Computed values

Crystal & Space group & System & Functional & Remark & Maximum zone-center phonon frequency (no LO-TO splitting) [1/cm] \\
\hline
TiCuZnCd intermetallic & Pmmm, No. 47 & in the unit cell of TiCuZnAl & hybrid DFT (HSE06) & doubtful: it relaxed to a cell whose proportions differ from the given one's by over 8%; without LO-TO splitting & 293 \\
K2Li2ThO4 & C2/m & - & DFT-PBEsol & without LO-TO splitting & 562 \\
dihafnium silicide & I4/mcm, No. 140 & - & hybrid DFT (HSE06) & without LO-TO splitting & 347 \\
ZrPdAgSn intermetallic & F-43m, No. 216 & - & DFT (r2SCAN) & without LO-TO splitting & 153 \\
CaAgI5Br & P1, No. 1 & - & DFT-PBEsol & without LO-TO splitting & 191 \\
HfTaWMo intermetallic & Pmmm, No. 47 & - & DFT (r2SCAN) & without LO-TO splitting & 206 \\
AgAsO3 & C2/m, No. 12 & - & DFT (r2SCAN) & without LO-TO splitting & 742 \\
L12-ordered Fe3Pt & - & biaxial ε_∥ = +3%, (111) plane & MACE-MPA-0 (machine-learned potential) & without LO-TO splitting & 217 \\
sodium zinc arsenide (Na4ZnAs2) & R-3m, No. 166 & biaxial ε_∥ = -1.6%, (0001) plane & PET-MAD-S 1.6 (machine-learned potential) & without LO-TO splitting & 339 \\
Li2CdGeSe2S2 & P1 & - & DFT-PBEsol & without LO-TO splitting & 397 \\
lanthanum tin oxide (La6Sn3O2) & I4/mmm, No. 139 & - & hybrid DFT (HSE06) & without LO-TO splitting & 289 \\
Au3NbTe4 & P-43m & -2% biaxial strain in the (110) plane & DFT-PBEsol & without LO-TO splitting & 227 \\